Calculated properties

GaTa$_{3}$Si (space group Cmmm, no. 65)
functional: r2SCAN meta-GGA
elongation of the equilibrium shape: 1.01
flatness of the equilibrium shape: 1.01
mean surface energy of the equilibrium shape: 2.46 J/m²
formation energy of a 5 nm particle: -0.212 eV per atom
sphericity of the equilibrium shape: 0.95

Sc5Ge4 (space group Pnma)
functional: r2SCAN meta-GGA
elongation of the equilibrium shape: 1.02
flatness of the equilibrium shape: 1
share of the equilibrium shape on its main form of face: 24 %
mean surface energy of the equilibrium shape: 1.328 J/m²
formation energy of a 5 nm particle: -0.722 eV per atom
sphericity of the equilibrium shape: 0.96

Mg2Ir5B2As (space group P4/mbm)
functional: r2SCAN meta-GGA
elongation of the equilibrium shape: 1.46
flatness of the equilibrium shape: 1
share of the equilibrium shape on its main form of face: 62 %
mean surface energy of the equilibrium shape: 1.346 J/m²
formation energy of a 5 nm particle: -0.313 eV per atom
sphericity of the equilibrium shape: 0.88

rhombohedral antimony tritelluride
functional: r2SCAN+D4
elongation of the equilibrium shape: 1
flatness of the equilibrium shape: 2.29
share of the equilibrium shape on its main form of face: 46 %
mean surface energy of the equilibrium shape: 0.24 J/m²
formation energy of a 5 nm particle: -0.061 eV per atom
sphericity of the equilibrium shape: 0.84

Fe5Co2 (space group R-3m)
functional: r2SCAN meta-GGA
elongation of the equilibrium shape: 1.02
flatness of the equilibrium shape: 1
mean surface energy of the equilibrium shape: 2.763 J/m²
formation energy of a 5 nm particle: 0.100 eV per atom
sphericity of the equilibrium shape: 0.97

CdTbCsTe$_{3}$ (space group Cmcm, no. 63)
functional: r2SCAN+rVV10
elongation of the equilibrium shape: 1.06
flatness of the equilibrium shape: 1.59
share of the equilibrium shape on its main form of face: 30 %
mean surface energy of the equilibrium shape: 0.39 J/m²
formation energy of a 5 nm particle: -1.187 eV per atom
sphericity of the equilibrium shape: 0.886

monoclinic KErW
functional: r2SCAN meta-GGA
elongation of the equilibrium shape: 1.046
flatness of the equilibrium shape: 1.16
share of the equilibrium shape on its main form of face: 41 %
mean surface energy of the equilibrium shape: 0.74 J/m²
formation energy of a 5 nm particle: -2.716 eV per atom
sphericity of the equilibrium shape: 0.91

Ta2V3Ge (space group P63/mmc)
functional: r2SCAN meta-GGA
elongation of the equilibrium shape: 1.14
flatness of the equilibrium shape: 1
share of the equilibrium shape on its main form of face: 30.5 %
mean surface energy of the equilibrium shape: 2.58 J/m²
formation energy of a 5 nm particle: 0.008 eV per atom
sphericity of the equilibrium shape: 0.98

Ti6Ga2P (space group P-62m)
functional: r2SCAN meta-GGA
elongation of the equilibrium shape: 1
flatness of the equilibrium shape: 1.06
share of the equilibrium shape on its main form of face: 43 %
mean surface energy of the equilibrium shape: 2.16 J/m²
formation energy of a 5 nm particle: -0.450 eV per atom
sphericity of the equilibrium shape: 0.97

Ba2Ni3 (space group P-3m1)
functional: r2SCAN+rVV10
elongation of the equilibrium shape: 1
flatness of the equilibrium shape: 2.12
share of the equilibrium shape on its main form of face: 45 %
mean surface energy of the equilibrium shape: 0.59 J/m²
formation energy of a 5 nm particle: 0.141 eV per atom
sphericity of the equilibrium shape: 0.86

AlTa$_{3}$C$_{2}$ (space group P6$_{3}$/mmc, no. 194)
functional: r2SCAN meta-GGA
elongation of the equilibrium shape: 1.2
flatness of the equilibrium shape: 1
share of the equilibrium shape on its main form of face: 43 %
mean surface energy of the equilibrium shape: 2.48 J/m²
formation energy of a 5 nm particle: -0.387 eV per atom
sphericity of the equilibrium shape: 0.92

Ta$_{3}$YC$_{4}$ (space group Cmmm, no. 65)
functional: r2SCAN meta-GGA
elongation of the equilibrium shape: 1.08
flatness of the equilibrium shape: 1.012
mean surface energy of the equilibrium shape: 1.43 J/m²
formation energy of a 5 nm particle: -0.478 eV per atom
sphericity of the equilibrium shape: 0.81